First-principles data

monoclinic ordered Ga$_{1.5}$Al$_{0.5}$NAs (Pm, no. 6), neutral vacancy on the N sublattice (next to 2 Al and 2 Ga), 32-atom supercell, referenced to the pure elements
functional: r2SCAN+D3(BJ)-ATM
remark: doubtful: it includes the strain energy of another functional's geometry
ΔE$_{f}$: 1.18 eV